According to HSE06-D3(BJ)//r²SCAN+rVV10, the etch step (*Ge)(*GeH)Ge(OH)2 + H2O(g) → (*Ge)Ge(OH)3 + *GeH2 (H2O breaking the Ge-Ge chain bond; once the site has reacted with 1 H2O) on Ge(110) with a monolayer of H (one on each outermost Ge atom) (1.36 nm² surface cell) (remark: not checked against measurements) has an E_ads = E(surface + reactant) − E(surface) − E(reactant) of -0.46 eV and an E_rxn (product minus isolated reactants) of 0.58 eV.
At the HSE06-D3(BJ)//r²SCAN+rVV10 level, the ligand transfer O* + BF3 → O-BF2* + F*, which hands F to a top Si atom (originally bonded to 4 O) on amorphous SiO2 with 1.4 free OH groups per square nanometre (1.45 nm² surface cell) (remark: not checked against measurements; one patch of a glass that a learned potential made; the site is in a strained three-membered ring; the surface is metastable, as it has a lower form) shows an E_ads of the reactant prior to reaction (more negative = stronger binding) of -0.46 eV and an energy change from the separated reactants to the product of -1.90 eV.
According to HSE06-D3(BJ)//r²SCAN+rVV10, the reaction NH2* + H2O2 → OOH* + NH3 (surface group's replacement) on amorphous Si3N4 with 4.3 NH2 and 4.3 NH per nm² (1.16 nm² supercell) (remark: not checked against measurements; one patch of a glass that a learned potential made) has an E(pre-reaction complex) − E(surface) − E(gas-phase reactant) of -0.99 eV and a reaction energy ΔE at the best site sampled, with reactants and products at infinite separation of -0.63 eV.
At the rev-vdW-DF2//r²SCAN+rVV10 level, the reaction BH3(g) + H* → BH2* + H2(g) (exchange with a surface group; the two bonds swap partners) at a surface Sn atom next to Ge on H-covered Ge(001)-2×1 (2.56 nm² cell) (remark: not checked against measurements) shows an adsorption energy before reaction, E(adsorbed) − E(separated) of -0.98 eV, an energy of reaction between isolated reactants and isolated products of -0.07 eV, a product-complex energy relative to the separated reactants (products adsorbed, not yet desorbed) of -0.08 eV and a desorption energy of the gas-phase product of 0.01 eV.
According to rev-vdW-DF2//r²SCAN+rVV10, the reaction Al(CH3)3(g) → Al(CH3)2* + CH3* (dissociative adsorption; Al(CH3)2 goes to the In rest atom and CH3 to the In adatom) at an adatom and the nearest rest atom (bare In and bare In) on clean (2×2)-reconstructed InN(0001) with indium adatoms (1.30 nm² surface cell) (remark: not checked against measurements; its electronic state is in doubt) has an adsorption energy before reaction, E(adsorbed) − E(separated) of -0.91 eV and an energy change on going from the separated reactants to the product of -0.60 eV.
At the r²SCAN+rVV10 level, the etch step (*Si)2(*SiCl)SiCl + Cl(g) → (*Si)(*SiCl)SiCl2 + *Si• (Cl• breaking the Si-Si back bond; biaxially strained by -2%) on Si(100)-(2×1), with one Cl on each dimer atom (1.14 nm² cell) (remark: not checked against measurements; its electronic state is in doubt; the radical is already chemically bound; without the halogen atom's spin-orbit coupling) shows an E_ads of the reactant prior to reaction (more negative = stronger binding) of -1.37 eV.
At the r²SCAN+rVV10 level, the etch step CH3Cl(g) → CH3 (on 1 O) + Cl (on 2 Zr) (CH3Cl breaking its C-Cl bond) on bare monoclinic ZrO2(001) (1.07 nm² cell) (remark: not checked against measurements; the surface is metastable, as it has a lower form) shows an E_ads of the reactant prior to reaction (more negative = stronger binding) of -0.88 eV and an energy change from the separated reactants to the product of -2.01 eV.
According to r²SCAN+rVV10, the ligand transfer F* + SnCl2 → Cl* + SnFCl, which hands Cl to a top Li atom (originally bonded to 5 F) on LiF(100) (1.18 nm² cell) (remark: not checked against measurements) has an E_ads of the reactant prior to reaction (more negative = stronger binding) of -1.05 eV and an energy of reaction from isolated reactants to desorbed products, with the surface in its most stable structure found of 0.54 eV.
According to RPBE//r²SCAN+rVV10, the reaction O-H* + Sn(OMe)4 → O-Sn(OMe)3* + MeOH (first ligand exchange) on hydroxylated α-Al2O3(0001), with 15.3 bridging OH per nm² (1.37 nm² supercell) (remark: not checked against measurements) has an E(pre-reaction complex) − E(surface) − E(gas-phase reactant) of -0.02 eV, an E(separated products) − E(separated reactants) of 0.07 eV, a reaction energy ΔE at the best site sampled, with reactants and products at infinite separation of -0.32 eV, a reaction energy ΔE from non-interacting reactants to adsorbed products, desorption not included of 0.09 eV and an E_des of the gas-phase product of -0.02 eV.
According to RPBE//r²SCAN+rVV10, the reaction InMe3 → InMe2* + Me* (dissociative adsorption) on clean (100) surface of TiN (1.16 nm² surface cell) (remark: not checked against measurements) has an adsorption energy before reaction, E(adsorbed) − E(separated) of 0.17 eV, an energy change on going from the separated reactants to the product of 0.76 eV and a reaction energy ΔE, separated reactants → product, at the most favorable site found of 0.54 eV.
At the ωB97M-V//r²SCAN+rVV10 level, the ligand transfer F* + AlCl(CH3)2 → Cl* + AlF(CH3)2, which hands Cl to a top Y atom (originally bonded to 8 F) on (010) YF3 (1.66 nm² surface cell) (remark: not checked against measurements) shows an E_ads of the reactant prior to reaction (more negative = stronger binding) of -1.56 eV, an E_rxn, isolated reactants to isolated products of -0.13 eV, a final-state energy before desorption, relative to the separated reactants of -2.06 eV and a desorption energy of the volatile product of 1.93 eV.
According to HSE06-D3(BJ)//r²SCAN+rVV10, the etch step CCl4(g) → CCl3 (on 2 Al) + Cl (on 1 Al), where the CCl3 is held only through its Cl, with no bond from its C to the surface (CCl4 breaking its C-Cl bond) on adsorbate-free AlN(10-10) (0.93 nm² surface cell) (remark: not checked against measurements) has an E_ads = E(surface + reactant) − E(surface) − E(reactant) of -1.02 eV.
According to rev-vdW-DF2//r²SCAN+rVV10, the etch step *Ga + *SbH2 + HCl(g) → *Ga-Cl + SbH3(g) (HCl turning SbH2 into SbH3; once the site has reacted with 2 HCl) on bare GaSb(110) (1.58 nm² cell) (remark: not checked against measurements) has an E_ads = E(surface + reactant) − E(surface) − E(reactant) of -0.39 eV, an E(separated products) − E(separated reactants) of 0.73 eV, an energy of the separated products relative to the separated reactants for the best site found of -0.22 eV and an adsorbed product complex energy with respect to the isolated reactants of 0.08 eV.
At the r²SCAN+rVV10 level, the ligand transfer F* + BCl3 → Cl* + BFCl2, which hands Cl to a top Sn atom (originally bonded to 6 F; already with 2 Cl in place of as many F) on (001) SnF4 (1.65 nm² surface cell) (remark: not checked against measurements) shows an E_ads of the reactant prior to reaction (more negative = stronger binding) of -0.31 eV and a final-state energy before desorption, relative to the separated reactants of 0.25 eV.
According to r²SCAN+rVV10, the etch step (*Ge)2(*SiF)GeF + HF(g) → (*Ge)2GeF2 + *SiHF (HF breaking the Ge-Si dimer bond) on Si0.5Ge0.5(100)(2×1) with one F per dimer atom (1.22 nm² surface cell) (remark: not checked against measurements; one random arrangement of the alloy) has an E_ads of the reactant prior to reaction (more negative = stronger binding) of -0.58 eV.
At the r²SCAN+rVV10 level, the ligand transfer F* + Zn(C2H5)2 → C2H5* + ZnF(C2H5), which hands C2H5 to a top Al atom (originally bonded to 6 F) on 6-coordinate surface site on α-AlF3(01-12) (1.92 nm² surface cell) (remark: not checked against measurements) shows an E_ads of the reactant prior to reaction (more negative = stronger binding) of -1.32 eV and an E_rxn, isolated reactants to isolated products of 0.88 eV.
According to r²SCAN+rVV10, the reaction BCl3 → BCl2* + Cl* (dissociative adsorption) on clean (111) surface of Pt (1.07 nm² surface cell) (remark: not checked against measurements; its electronic state is in doubt) has an adsorption energy before reaction, E(adsorbed) − E(separated) of -1.21 eV, an energy change on going from the separated reactants to the product of -1.21 eV and a reaction energy ΔE, separated reactants → product, at the most favorable site found of -1.80 eV.
According to RPBE//r²SCAN+rVV10, the etch step (*C)3SiF + F(g) → (*C)2SiF2 + *C• (F• breaking the Si-C back bond, from the Si side) on 4H-SiC(0001), with one F on each top Si atom (0.98 nm² cell) (remark: not checked against measurements; on the hexagonally stacked one of this polytype's two terraces) has an E_ads of the reactant prior to reaction (more negative = stronger binding) of 0.00 eV and an energy change from the separated reactants to the product of -0.78 eV.
According to r²SCAN+rVV10, the etch step (*C)2(*CH)CH + H2O(g) → (*C)2(*CH)C(OH) + H2(g) (H2O replacing H) on diamond(100)-(2×1), with one H on each dimer atom (1.01 nm² surface cell) (remark: not checked against measurements) has an E_ads = E(surface + reactant) − E(surface) − E(reactant) of -0.13 eV, an E(separated products) − E(separated reactants) of 0.78 eV, an adsorbed product complex energy with respect to the isolated reactants of 0.72 eV and a desorption energy E_des of the volatile product of 0.06 eV.
According to HSE06-D3(BJ)//r²SCAN+rVV10, the ligand transfer F* + TiCl4 → Cl* + TiFCl3, which hands Cl to a top Sc atom (originally bonded to 6 F) on six-coordinated surface site of ScF3(100) (1.62 nm² surface cell) (remark: not checked against measurements) has an E_ads of the reactant prior to reaction (more negative = stronger binding) of -1.60 eV, an E_rxn, isolated reactants to isolated products of -0.10 eV, a final-state energy before desorption, relative to the separated reactants of -0.90 eV and a desorption energy of the volatile product of 0.79 eV.